Computed values

Calculations on the Ca(Al) defect in corundum (aluminum oxide) (charge 0, spin 1/2, about C1 symmetry, nucleus: Al with 6 O at 1.80 to 2.15 Å, 1.86 Å from the atom with the most spin) with DD-PBE0 on HSE06 geometries (remark: the isotropic part lacks core polarization) yield a ²⁷Al Fermi contact coupling A_iso of -26.9 MHz and a ²⁷Al anisotropic hyperfine constant b (A∥ = a + 2b) of 0.63 MHz.
With PBEsol on HSE06 geometries, we obtain for the (Ca(Al)–C(N)) defect complex in wurtzite aluminum nitride (charge -1, spin 1/2, about C3v symmetry, nucleus: Al with 4 N at 1.87 to 1.89 Å, 4.16 Å from the atom with the most spin, mean of 6 alike) (remark: the isotropic part lacks core polarization) a ²⁷Al Fermi contact coupling A_iso of 1.48 MHz and a ²⁷Al anisotropic hyperfine constant b (A∥ = a + 2b) of 0.58 MHz.